Task: estimate the r²SCAN+rVV10 result for Cu$_2$BeSiS$_4$ (I-4, #82).
Answer: crystal density 3.70 g/cm3, decomposition energy ΔE$_d$ (compound minus competing phases) -17 meV atom⁻¹ and cohesive energy E$_c$ 4.40 eV per atom

Task: estimate the r²SCAN+rVV10 result for the (20-1) ordered CuGaTe$_{0.5}$S$_{1.5}$ surface (C2, #5).
Answer: EA (semi-local DFT) 4.21 eV and ionization potential (semilocal DFT) 5.19 eV

Task: estimate the r2SCAN result for Sc$_2$TiAs$_2$ (P4/nmm, #129) (treated as non-magnetic).
Answer: heat of formation -1.30 eV per atom

Task: estimate the PBEsol result for Ta$_5$Ga$_3$ (I4/mcm, #140).
Answer: modulus of rigidity 93 GPa and Young's modulus of elasticity 240 GPa

Task: estimate the r²SCAN+rVV10 result for TiNb$_3$O$_6$ (R-3, #148).
Answer: net magnetic moment μ 0.00 μB/atom

Q: What does DD-r²SCANH with spin-orbit coupling give for Ti$_3$GeO$_8$ (P2/m, #10)?
A: The computed E$_{gap}$ is 3.46 eV.

Q: What does DD-r²SCANH with spin-orbit coupling give for In$_3$AsO$_7$ (C222$_1$, #20)?
A: The computed E$_{gap}$ is 3.46 eV.

Q: What does r²SCAN+U give for BaNiF$_6$ (R-3m, #166)?
A: The heat of formation is -2.69 eV per atom.